DFT results

Q: What does r2SCAN give for the point defect Va_Fe[0] (14-fold site) in Fe₁₂B₅Si [Immm, #71] (36-site supercell) (remark: doubtful: the cells may differ in a second way, such as a distortion that only some of them made, so their differences needn't come from the stated change)?
A: The mean outward shift of the defect site's first shell of neighbours is -0.052 Å and the largest shift of a host atom is 0.483 Å.

Q: What does PBEsol give for La2Pd6Al [P-3m1]?
A: The lowest optical phonon at the zone centre (negative if imaginary) is 78.44 cm⁻¹.

Q: What does HISS give for the point defect S_O in CaZrTeO₆ [P312, #149] (1 in every 18 substituted)?
A: The calculated widest gap near the Fermi level is 3.927 eV and the calculated gap between filled and empty levels is 3.927 eV.

Task: estimate the r2SCAN result for the point defect Ca_Ba[0] in BaCaAu₂As₂ [P3̄m1, #164] (24-atom supercell, elemental reference states).
Answer: formation energy 0.63 eV

Task: estimate the r2SCAN result for a molybdenum hemicarbide(112̄0) slab [R3̄m, #166] (slab thickness = 10.4 Å).
Answer: density of states within about 0.2 eV of the Fermi level 0.798 states/eV per atom

Task: estimate the r2SCAN result for a (100) film of Ru5Rh (about 12 Å thick ({10-11} on the underlying hexagonal axes), with Ni for the outermost Ru).
Answer: density of states within about 0.2 eV of the Fermi level 1.142 states/eV per atom

Task: estimate the r2SCAN-L result for Ti4IrAg [P4/mmm].
Answer: volume 16.4 Å³/atom

Q: What does PBEsol give for a Ti₂Rh₄Ni₂B(101) slab [I4/mmm, #139] (slab thickness = 13.2 Å)?
A: The density of states within about 0.2 eV of the Fermi level is 0.855 states/eV per atom.